Computed values

Compound  Space group  Case  Method  Result
cubic CaSr$_3$O$_4$  Pm-3m  -0.5% [001] uniaxial strain  rigid-ion Morse (force field)  E(ε) − E(0) 0.229 meV/atom; uniaxial stress σ (positive in tension) -0.914 GPa
rhombohedral HfMgN$_2$  R-3m  -1.5% [0001] uniaxial strain  rVV10  E(ε) − E(0) 2.993 meV/atom; uniaxial stress σ (positive in tension) -5.138 GPa
4H-germanium  -  under biaxial strain of +3.6% in the (11-20) plane, other dimensions fixed  DFT (r2SCAN)  E(ε) − E(0) 29.73 meV/atom; average in-plane normal stress (+ tensile, − compressive) 5.388 GPa
monoclinic ReBa$_2$H$_7$  Cm  +0.8% (001) biaxial strain  DFT (r2SCAN)  E(ε) − E(0) 0.443 meV/atom; average in-plane normal stress (+ tensile, − compressive) 0.616 GPa